## gas-phase protolysis Mo(CH2CHCH2)Cp(CO)2 + HBr → MoCpBr(CO)2 + CH3CHCH2
ωB97X-D3(BJ) results
bond length r(Mo–C) (reactant 1, reacting bond): 2.20 Å
Mo-C Mayer BO (reacting bond, reactant 1): 1.98
Mo partial charge in the first reactant (Hirshfeld scheme): 0.38 e
reacting H-Br bond distance in reactant 2: 1.42 Å
Mayer bond order of the reacting H-Br bond in the second reactant: 0.99